Calculated properties

Crystal, Symmetry, Functional, Electronic density of states near the Fermi level (within about 0.4 eV) [states/eV per atom]
Zn11RhLa, #2, PBEsol, 0.367